When NaLiSi4N6 in No. 8 is calculated with rSCAN, the hole eff. mass (directional harmonic avg.) is 2.295 mₑ.